DFT results

clean Ru(0001), surface Ru atom (bonded to 9 Ru, and to N, Co and C of the adsorbate; level with the adsorbate-free surface's top heavy atom) beside intact adsorbed Co(CO)3(NO), at a coverage of 0.99/nm² by PBEsol ΔSCF on r²SCAN+rVV10 geometries (remark: its lab check passed, but had no case like this; partly dissociated, with a bond stretched by over 18%) => Ru 3d5/2 binding energy (referenced to the Fermi level, calibrated to one measured line) 279.89 eV, binding energy offset of the ruthenium 3d5/2 photoemission peak from the substrate's own peak -0.10 eV